First-principles data

[r²SCAN] CrB-type SiY: bulk elastic modulus = 93 GPa
[GGA-PBE] B₄Ir₄Tm (P4₂/nmc, tetragonal): bulk elastic modulus = 262 GPa